Calculated properties

interstitial O at the metastable form of the coincidence interface of Al-terminated θ-CuAl2(001) with N-terminated WC-type TaN(0001), one solute atom per 1.08 nm², matched at 3:15 surface cells, rotated by 15°, TaN strained by 0.1% and -3.7%
functional: RPBE
remark: not checked against measurements; an idealized interface, with no sites tried inside the TaN; the clean interface may be only metastable; a lower structure may exist
energy of the solute at its most stable segregation site minus that at an interstitial site in bulk CuAl2: -0.66 eV